Calculated properties

At the r2SCAN level, the (1 0 0) Al₃AuRu₂ surface [Cmmm, #65] (remark: on the RuAl side of (100), nearest to Ru) shows a r²SCAN co-adsorption energy of adjacent H₂ fragments of -1.20 eV.